Computed values

## melt-quenched amorphous InGaZnO4 (quench rate 270 K/ps), O atom (bonded to 1 In, 1 Ga and 2 Zn; 2.50 Å from the defect) at interstitial H (charge -1; as H on metal; nearest metals In at 1.8 Å, Zn at 2.1 Å, In at 2.8 Å, Ga at 3.1 Å and Zn at 3.3 Å)
r2SCAN results
remark: such values missed their lab check; a learned potential made the glass; usually not the lowest form at this charge; includes a lasting rearrangement of the glass
oxygen-17 quadrupolar coupling C_Q: -3.66 MHz
η (EFG): 0.55

## amorphous multicomponent oxide with In, Ga and Zn cations in a mole ratio of 2:1:1, O atom (neighbours Ga at 1.98 Å (which has 4 O), In at 2.12 Å (5 O), Zn at 2.15 Å (5 O), In at 2.19 Å (6 O); 3.67 Å from the defect) at interstitial H (charge -1; as H on metal; nearest metals Ga at 1.8 Å, In at 2.0 Å, Zn at 2.5 Å, In at 3.1 Å and Ga at 3.2 Å)
HSE06 on r2SCAN geometries results
remark: such values missed their lab check; a learned potential made the glass; usually not the lowest form at this charge; the sign means little, as η is near 1
oxygen-17 quadrupolar coupling C_Q: 2.00 MHz
η (EFG): 0.79